evGW0@r2SCAN predicts that orthorhombic Hg2MgSe3 (space group Cmc21) has a theoretical band gap Eg of 1.06 eV.